Formula & System & Theory & Remark & Electron-impact total ionization cross section (TICS) at 15 eV [Å²] & Electron-impact total ionization cross section (TICS) at 20 eV [Å²] & Electron-impact total ionization cross section (TICS) at 30 eV [Å²] & Electron-impact total ionization cross section (TICS) at 50 eV [Å²] & Electron-impact total ionization cross section (TICS) at 70 eV [Å²] & Electron-impact total ionization cross section (TICS) at 100 eV [Å²] \\
\hline
gaseous NF2 & name: nitrogen difluoride & binary-encounter-Bethe (BEB) theory on Hartree-Fock orbitals with an ωB97M-V threshold & not checked against measurements & 0.0690 & 0.311 & 1.26 & 2.52 & 3.12 & 3.44 \\
gaseous i-C3F7CN & name: heptafluoroisobutyronitrile & binary-encounter-Bethe (BEB) theory on Hartree-Fock orbitals with an ωB97M-V threshold & not checked against measurements & 0.122 & 0.920 & 4.32 & 8.96 & 11.1 & 12.3 \\
gaseous WF4Cl2 & name: dichlorotetrafluorotungsten & binary-encounter-Bethe (BEB) theory on Hartree-Fock orbitals with an ωB97M-V threshold & not checked against measurements; Hartree-Fock's electronic state may differ from DFT's & 0.583 & 2.39 & 6.35 & 10.4 & 11.8 & 12.3 \\
gaseous TaF4(OH) & name: tetrafluoro(hydroxo)tantalum & binary-encounter-Bethe (BEB) theory on Hartree-Fock orbitals with an ωB97M-V threshold & not checked against measurements; Hartree-Fock's electronic state may differ from DFT's & 0.0531 & 0.669 & 3.27 & 6.21 & 7.59 & 8.33 \\